DFT (LDA) predicts that Mn2InBiO6 (R3, rhombohedral) has a calculated electronic gap between occupied and empty levels of 0.074 eV.

N12 gives an arsenic atom occupying a magnesium lattice site (As_{Mg}) (6-fold site) in tetragonal magnesium orthotitanate (1-in-8 replacement) a calculated electronic gap between occupied and empty levels of 0.074 eV.